Formula & Space group & Case & lab value & Method & Remark & Result \\
\hline
tetragonal Co2 Cs1 Se2 & I4/mmm & - & - & HSE & - & magnetization M 0.99 μB per atom \\
rhombohedral Al2 C3 V5 & R$\bar{3}$m & - & - & SevenNet-l3i5 (machine-learned potential) & - & VRH shear modulus G 64.63 GPa; modulus of elasticity (Hill average) 172.1 GPa; elastic stiffness constant C$_{11}$ 259.7 GPa; elastic stiffness constant C$_{12}$ 124.0 GPa; elastic stiffness constant C$_{13}$ 130.2 GPa; elastic stiffness constant C$_{33}$ 246.7 GPa \\
monoclinic tetrathiafulvalene (C$_6$H$_4$S$_4$) & - & at 1.5 GPa & - & LDA & - & calculated energy band gap 0.99 eV \\
Ti2Cu7 & C2/m & - & - & EAM (force field) & - & bulk elastic modulus 108 GPa \\
triclinic As1 Ca1 P2 & P$\bar{1}$ & - & - & HSE & - & crystallographic density D$_x$ 3.419 g/cm^3; nearest-neighbor distance averaged over all atoms 2.400 Å; a-axis length 4.426 Å; lattice constant b 6.617 Å; unit cell dimension c 6.876 Å; ⟨d⟩ from the Ca site to its 10 NNs 3.210 Å \\
monoclinic Pb1 Pt2 S3 Se3 & Cm & - & - & rev-vdW-DF2 & - & heat of formation -0.33 eV/atom \\
PtCoO2 & R-3m & +3% uniaxial strain along [0001] & - & r²SCAN & doubtful & average v$_F$ 4.975 10⁵ m/s \\
W2Zr2Se3Te5 & P3m1 & - & - & rev-vdW-DF2 & - & calculated energy band gap 0.00 eV \\
Ba3SiAlSn2 & Imm2 & - & - & GGA-PBEsol & - & heat of formation -0.58 eV/atom \\
KAgHgS2 & C2/m & - & - & HSE & - & calculated minimum vertical band gap 1.213 eV \\
tetragonal Pb1 Pd2 Sc2 & P4/mbm & - & - & HSE & doubtful & density of states within about 0.2 eV of the Fermi energy 0.357 states/eV per atom \\
2H-WSe$_2$ & P6$_3$/mmc & - & refractive index = 4.5 (at 589 nm, only one index listed) & r2SCAN+rVV10 & - & energy at which optical absorption first reaches 10 per micrometre 1.827 eV; optical reflectivity at a wavelength of 589 nm 38.44 %; n(589 nm) 4.207; optical constant k at λ = 589 nm 0.475; n(193 nm) 1.811; optical constant k at λ = 193 nm 2.391 \\